crystal, system, method, remark, "trap energy E_T − E_V for the +1/0 transition, with E_V of 4H-SiC [eV]"
substitutional B at the C site near the interface between SiO2 and the polar faces of 4H-SiC, "1.3 Å into the 4H-SiC from interface 1, the Si face, (0001), of 4H-SiC against SiO2, at a site bonded to 4 Si", HISS, one site in one model; one charge is only metastable; includes a wider rearrangement of the stack; the same calculation in HSE06 missed its lab check, -0.67